Computed values

Compound & Symmetry & Method & Result \\
\hline
GaB$_3$Sb$_3$As & Pmm2 & r²SCAN & density 5.849 g/cm³; mean distance to the nearest neighbour 2.231 Å; lattice constant a 3.778 Å; lattice constant b 7.551 Å; lattice constant c 5.397 Å; mean distance from the B site to its 4 nearest neighbours 2.275 Å \\
ordered Sn$_{0.125}$Si$_{0.375}$Ge$_{0.5}$ & P-43m & r²SCAN & density 4.455 g/cm³; mean distance to the nearest neighbour 2.446 Å; lattice constant a 5.687 Å; mean distance from Si to its 4 nearest neighbours 2.428 Å; mean distance from Sn to its 4 nearest neighbours 2.575 Å \\